We ran DFT-r2SCAN on orthorhombic AgSO4 (space group Pnma, orthorhombic) and found that its B_0 is 43 GPa.